DFT results

rhombohedral O8RbS2Tl (R32, #155) / DD-RSH-CAM (remark: doubtful) / computed widest DOS gap near the Fermi level E_F: 6.314 eV
monoclinic Cd5Mg2S8Zn (Cm, #8), neutral interstitial H (H(i)), 32 atoms per supercell / PBEsol (remark: doubtful: it relaxed to a cell whose proportions differ from the given one's by over 8%) / computed widest DOS gap near the Fermi level E_F: 1.456 eV / computed highest occupied to lowest unoccupied eigenvalue gap: 0.000 eV
triclinic CsHO7S2 (P-1, #2), P dopant on an O site (PO) (site 7 of 7), 1-in-28 replacement / N12-SX (remark: doubtful) / computed widest DOS gap near the Fermi level E_F: 2.834 eV
tetragonal BaCu2O4 (I4_1/a, #88) / PBEsol / computed widest DOS gap near the Fermi level E_F: 0.684 eV / computed highest occupied to lowest unoccupied eigenvalue gap: 0.684 eV
Sr2AlGeAs (P-1), Si substituting for Ge, 1 in 6 / SOGGA11 / computed widest DOS gap near the Fermi level E_F: 0.280 eV / computed highest occupied to lowest unoccupied eigenvalue gap: 0.280 eV
rhombohedral AlInO3 (R3c, #161), Ge dopant on an Al site (GeAl), 1-in-8 replacement / r2SCAN+rVV10 / computed widest DOS gap near the Fermi level E_F: 2.826 eV / computed highest occupied to lowest unoccupied eigenvalue gap: 0.000 eV
orthorhombic Al2SSe2 (Imm2, #44), neutral Se vacancy (VSe), 45 atoms per supercell / CAM-B3LYP / computed widest DOS gap near the Fermi level E_F: 4.906 eV / computed highest occupied to lowest unoccupied eigenvalue gap: 4.906 eV
lithium niobite (LiNbO2), Pt dopant on a Nb site (PtNb), 1-in-8 replacement / AM05 / computed widest DOS gap near the Fermi level E_F: 0.345 eV / computed highest occupied to lowest unoccupied eigenvalue gap: 0.000 eV
Ga7P6As (R3m) / BEEF-vdW / computed widest DOS gap near the Fermi level E_F: 1.422 eV / computed highest occupied to lowest unoccupied eigenvalue gap: 1.422 eV
rhombohedral BaK2Mo2O8 (R-3m, #166) / PBE0-1/3 / computed widest DOS gap near the Fermi level E_F: 7.500 eV / computed highest occupied to lowest unoccupied eigenvalue gap: 7.500 eV
trigonal FeIO6Rb (P312, #149), neutral native O interstitial (O(i)), 27 atoms per supercell / PBE0-1/3 (remark: doubtful: the run may have ended in a false, metastable or unconverged electronic or spin state) / computed widest DOS gap near the Fermi level E_F: 2.591 eV / computed highest occupied to lowest unoccupied eigenvalue gap: 0.000 eV
monoclinic BeP2 (P2_1/c, #14) / r2SCAN / computed widest DOS gap near the Fermi level E_F: 1.238 eV / computed highest occupied to lowest unoccupied eigenvalue gap: 1.238 eV
monoclinic KRbSe5 (Cm, #8), neutral Se vacancy (VSe) (5-fold site), 28 atoms per supercell / DD-RSH-CAM / computed widest DOS gap near the Fermi level E_F: 1.901 eV / computed highest occupied to lowest unoccupied eigenvalue gap: 1.901 eV
AlSb (F-43m), Cu substituting for Al, 1 in 27 / r2SCAN+rVV10 (remark: doubtful: the moment doesn't fit the electron count, so bands are partly filled on this k-mesh) / computed widest DOS gap near the Fermi level E_F: 1.160 eV / computed highest occupied to lowest unoccupied eigenvalue gap: 0.000 eV; vs measured: undoped AlSb (sphalerite, F-43m): band gap = 1.6 eV (298 K)
tetragonal BrF4Li (I-4, #82), S dopant on a Br site (SBr), with 25% sulfur / HSEsol / computed widest DOS gap near the Fermi level E_F: 3.428 eV / computed highest occupied to lowest unoccupied eigenvalue gap: 3.428 eV / total spin magnetic moment of the cell: 1 μB / largest on-site spin moment: 0.433 μB
ZnO (F-43m), Br substituting for O, 1 in 16 / PBEsol / computed widest DOS gap near the Fermi level E_F: 0.552 eV / computed highest occupied to lowest unoccupied eigenvalue gap: 0.000 eV; vs measured: undoped ZnO (zinc blende, F-43m): band gap = 3.27 eV
monoclinic In3ScSe6Y2 (C2/m, #12) / r2SCAN+rVV10 / computed widest DOS gap near the Fermi level E_F: 0.653 eV / computed highest occupied to lowest unoccupied eigenvalue gap: 0.653 eV
Rb2NiAs2 (Cmcm), neutral Rb vacancy (16-fold site), 30-atom cell / optB88-vdW / computed widest DOS gap near the Fermi level E_F: 0.509 eV / computed highest occupied to lowest unoccupied eigenvalue gap: 0.081 eV
rhombohedral O9Te4 (R-3, #148), Pt dopant on a Te site (PtTe) (6-fold site), 1-in-8 replacement / HSE12 / computed widest DOS gap near the Fermi level E_F: 2.420 eV / computed highest occupied to lowest unoccupied eigenvalue gap: 0.806 eV / total spin magnetic moment of the cell: 2 μB / largest on-site spin moment: 0.548 μB
orthorhombic CsMgRbSn (Amm2, #38), As dopant on a Sn site (AsSn) (site 1 of 2), 1-in-8 replacement / HSE06 / computed widest DOS gap near the Fermi level E_F: 0.334 eV / computed highest occupied to lowest unoccupied eigenvalue gap: 0.000 eV
trigonal Br6LaNaSr (P3, #143), neutral interstitial H (H(i)), 27 atoms per supercell / DD-RSH-CAM / computed widest DOS gap near the Fermi level E_F: 3.981 eV / computed highest occupied to lowest unoccupied eigenvalue gap: 3.981 eV / total spin magnetic moment of the cell: 1 μB / largest on-site spin moment: 0.653 μB
triclinic Cd5S2Se2Te (P1, #1), neutral Cd vacancy (VCd) (next to 3 S and 1 Se), 30 atoms per supercell / HSE06 (remark: doubtful: the run may have ended in a false, metastable or unconverged electronic or spin state) / computed widest DOS gap near the Fermi level E_F: 1.603 eV / computed highest occupied to lowest unoccupied eigenvalue gap: 0.000 eV
monoclinic NaO6RuSr2 (P2_1/c, #14), neutral antisite Ru on the Na sublattice (RuNa), 40 atoms per supercell / B3LYP / computed widest DOS gap near the Fermi level E_F: 1.672 eV / computed highest occupied to lowest unoccupied eigenvalue gap: 1.672 eV / total spin magnetic moment of the cell: 11 μB / largest on-site spin moment: 1.721 μB
rhombohedral HS2Ta (R3m, #160), I dopant on a S site (IS) (site 1 of 2), 1-in-14 replacement / r2SCAN+D3(BJ) / computed widest DOS gap near the Fermi level E_F: 2.126 eV / computed highest occupied to lowest unoccupied eigenvalue gap: 0.000 eV